Simulation summary

- tetragonal SnZrO$_{4}$ (space group I4$_{1}$md): MACE-MPA-0 (machine-learned potential) lowest optical phonon at the zone centre (negative if imaginary) 79.21 cm⁻¹
- Zr2N (space group P42/mnm): PBEsol elastic constant C33 379.4 GPa, elastic constant C44 125.7 GPa, Poisson's ratio (Hill average) 0.303